DFT results

- YSc2InN4 [I-4m2], +1.5% biaxial strain in the (001) plane: r²SCAN+D3(BJ) mean atomic volume 12.7 Å³/atom
- Al₂Te₃ [P3̄m1], uniaxial strain ε = +1.2% along [112̄0]: PBE+D3(BJ) calculated bandgap energy 0.00 eV; vs lab value: unstrained Al2Te3 (phase not stated): band gap = 2.5 eV